Calculations on NiCoIrSi6(100) surface in I4mm (thickness t = 5.8 Å) with r2SCAN yield a density of states within about 0.2 eV of the Fermi level of 0.351 states/eV per atom. Calculations on MgSr(110) surface in Pm-3m (thickness t = 11.8 Å) with LDA yield a density of states within about 0.2 eV of the Fermi level of 1.032 states/eV per atom. Calculations on YLaTe6 in Amm2 with PBE+D3(BJ) (remark: doubtful) yield a density of states within about 0.2 eV of the Fermi level of 0.250 states/eV per atom. With PBEsol, we obtain for the (11-20) surface of NbS in P-6m2 (8.2 Å film) a density of states within about 0.2 eV of the Fermi level of 0.803 states/eV per atom. Calculations on the (11-20) surface of BiFeO3 in R3c (8.2 Å film) with PBEsol (remark: not the ground state) yield a density of states within about 0.2 eV of the Fermi level of 0.533 states/eV per atom and a spin polarisation near the Fermi level of -73.17 %. With PBE, we obtain for Ni2LaNaO4(010) surface in Amm2 (thickness t = 7.3 Å) (remark: doubtful) a density of states within about 0.2 eV of the Fermi level of 0.316 states/eV per atom and a largest spin moment on one atom of 0.529 μB. With PBEsol, we obtain for a (11-20) film of PdAu (about 8 Å thick ({110} on the underlying cubic axes)) a density of states within about 0.2 eV of the Fermi level of 1.027 states/eV per atom. With LDA, we obtain for bismuth-I(11-20) surface (thickness t = 9.2 Å) (remark: doubtful) a density of states within about 0.2 eV of the Fermi level of 0.245 states/eV per atom. Calculations on Nb4C2PS(11-20) surface in P-6m2 (thickness t = 6.6 Å) with r2SCAN yield a density of states within about 0.2 eV of the Fermi level of 0.648 states/eV per atom. Calculations on a 2D sheet of TiSeTe in P3m1 (2 layers thick) with PBE+rVV10L yield a density of states within about 0.2 eV of the Fermi level of 0.430 states/eV per atom. Calculations on hcp rhodium(0001) surface (thickness t = 4.3 Å) with PBEsol yield a density of states within about 0.2 eV of the Fermi level of 1.895 states/eV per atom. Calculations on NiCoMn2 in P4/mmm with BLYP yield a density of states within about 0.2 eV of the Fermi level of 0.846 states/eV per atom, a mean Fermi velocity of 2.550 10⁵ m/s, a spin polarisation near the Fermi level of 41.74 % and a largest spin moment on one atom of 3.114 μB. With PBE, we obtain for NiCoRu in P3m1 a density of states within about 0.2 eV of the Fermi level of 1.416 states/eV per atom, a mean Fermi velocity of 2.917 10⁵ m/s and a spin polarisation near the Fermi level of -18.89 %. With PBEsol, we obtain for Nb2TaC3(010) surface in Immm (thickness t = 6.7 Å) a density of states within about 0.2 eV of the Fermi level of 0.408 states/eV per atom. Calculations on a (001) slab of HfGe2 (hafnium digermanide) in Cmcm (thickness t = 5.6 Å) with PBE yield a density of states within about 0.2 eV of the Fermi level of 0.473 states/eV per atom. With BLYP, we obtain for NiTiGeSi in Pmn21 a density of states within about 0.2 eV of the Fermi level of 0.335 states/eV per atom.